{"compound": "gas-phase reaction Sn(OiPr)4 → Sn(OH)(OiPr)3 + propene", "method": "ωB97M(2)//PBE0-D3(BJ)", "remark": "not checked against measurements", "single-step barrier height in enthalpy at 298 K [kJ mol⁻¹]": 244.5}
{"compound": "the gas-phase reaction Al(OEt)3 + H2O → Al(OH)(OEt)2 + EtOH", "method": "CCSD(T)//PBE0-D3(BJ)", "remark": "not checked against measurements; the saddle lies below the separated products; the reactants first form a complex; the barrier from the reactants' complex may be much higher", "enthalpy of activation at 298 K (one step, relative to separated reactants) [kJ mol⁻¹]": -61.9}
{"compound": "the gas-phase reaction MoCl5 + HOSiH2OSiH2OH → Mo(OSiH2OSiH2OH)Cl4 + HCl", "system": "path: proton relay through the neighboring OH; second reactant: a molecular model of a pair of neighbouring silanols; surface modeled: silica", "method": "r²SCAN-D4//ωB97X-D3(BJ)", "remark": "not checked against measurements; the direct proton transfer may be lower", "enthalpy barrier at 298 K with respect to the free reactants on the doublet potential energy surface [kJ mol⁻¹]": -22.3}
{"compound": "gas-phase ligand exchange SiCl4 + SiH2Cl2 → SiHCl3 + SiHCl3", "method": "r²SCAN-D4//ωB97X-D3(BJ)", "remark": "not checked against measurements", "enthalpy of activation at 298 K (singlet pathway, from separated reactants) [kJ mol⁻¹]": 169.9}
{"compound": "gas-phase reaction MoOF4 + SiH(OSiH3)3 → MoO(Si(OSiH3)3)F3 + HF", "system": "second reactant: a molecular model of a hydride; surface modeled: silica", "method": "PW6B95-D3(BJ)//ωB97X-D3(BJ)", "remark": "not checked against measurements; another of the model's groups binds in the highest saddle, which may lie too low", "enthalpy of activation at 298 K (singlet pathway, from separated reactants) [kJ mol⁻¹]": 144.2}
{"compound": "gas-phase reaction Al(OiPr)3 + H2S → Al(OiPr)2(SH) + iPrOH", "method": "ωB97M(2)//PBE0-D3(BJ)", "remark": "not checked against measurements; the saddle lies below the separated products; the reactants first form a complex; the barrier from the reactants' complex may be much higher", "enthalpy of activation at 298 K (one step, relative to separated reactants) [kJ mol⁻¹]": -19.1}
{"compound": "gas-phase reaction In(OiPr)3 + H2O → In(OH)(OiPr)2 + iPrOH", "method": "ωB97M-V//PBE0-D3(BJ)", "remark": "not checked against measurements; the saddle lies below the separated products; the reactants first form a complex; the barrier from the reactants' complex may be much higher", "enthalpy of activation at 298 K (one step, relative to separated reactants) [kJ mol⁻¹]": -52.1, "one-step Gibbs free energy barrier at 298 K and 1 bar relative to the separated reactants [kJ mol⁻¹]": -8, "one-step Gibbs free energy barrier at 500 K and 1 bar relative to the separated reactants [kJ mol⁻¹]": 22, "one-step Gibbs free energy barrier at 700 K and 1 bar relative to the separated reactants [kJ mol⁻¹]": 52}
{"compound": "gas-phase reaction Ta(tBu)F4 → TaHF4 + Me2C=CH2", "method": "CCSD(T)//PBE0-D3(BJ)", "remark": "not checked against measurements", "single-step barrier height in enthalpy at 298 K [kJ mol⁻¹]": 136.8}
{"compound": "gas-phase ligand-exchange reaction MoCl₄ + SiH₂Cl₂ → MoHCl₃ + SiHCl₃", "method": "ωB97M-V//ωB97X-D3(BJ) (ωB97X-V for some structures)", "remark": "not checked against measurements", "activation enthalpy at 298 K relative to the separated reactants on the triplet surface [kJ mol⁻¹]": 85.0}
{"compound": "gas-phase protolysis Mo(CH2CHCH2)Cp(CO)2 + HCl → Mo(CH2CHCH2)Cl(CO)2 + CpH", "method": "r²SCAN-D4//ωB97X-D3(BJ)", "remark": "the same calculation in ωB97M-V missed its lab check on activation energies", "enthalpy of activation at 298 K (singlet pathway, from separated reactants) [kJ mol⁻¹]": 105.9}
{"compound": "gas-phase oxidative insertion of Ru(tmm)(CO)₂ into CH₃OH to form RuH(CH₃O)(tmm)(CO)₂", "system": "tmm: trimethylenemethane", "method": "ωB97M-V//ωB97X-D3(BJ)", "remark": "this method missed its lab check on activation energies", "enthalpy of activation at 298 K (singlet pathway, from separated reactants) [kJ mol⁻¹]": 94.0}
{"compound": "the gas-phase reaction Ru(tmm)(CO)2 + Si(NH2)(OSiH3)3 → RuH(NHSi(OSiH3)3)(tmm)(CO)2", "system": "second reactant: a molecular model of an amino group on oxide; surface modeled: silicon oxynitride; tmm: trimethylenemethane", "method": "ωB97M-V//ωB97X-D3(BJ)", "remark": "not checked against measurements", "activation enthalpy at 298 K relative to the separated reactants on the triplet surface [kJ mol⁻¹]": 210.9}
{"compound": "gas-phase reaction SiCl2I2 → SiCl2 + I2", "method": "CCSD(T)//PBE0-D3(BJ)", "remark": "the same calculation in ωB97M-V missed its lab check on main-group barriers", "activation enthalpy of an individual reaction step at 298 K [kJ mol⁻¹]": 322.9}
{"compound": "gas-phase reaction PBr3 + NH3 → PBr2(NH2) + HBr", "method": "r²SCAN-D4//PBE0-D3(BJ)", "remark": "not checked against measurements; the barrier from the reactants' complex may be much higher", "enthalpy of activation at 298 K (one step, relative to separated reactants) [kJ mol⁻¹]": 17.5}
{"compound": "the gas-phase reaction GaH2(NEtMe) → GaH2(NHMe) + C2H4", "method": "ωB97M(2)//PBE0-D3(BJ)", "remark": "not checked against measurements", "single-step barrier height in enthalpy at 298 K [kJ mol⁻¹]": 305.9}
{"compound": "gas-phase ligand-exchange reaction SiH(CH₃)₃ + BH₃ → SiH₂(CH₃)₂ + BH₂CH₃", "method": "PW6B95-D3(BJ)//ωB97X-D3(BJ)", "remark": "not checked against measurements", "enthalpy of activation at 298 K (singlet pathway, from separated reactants) [kJ mol⁻¹]": 37.2}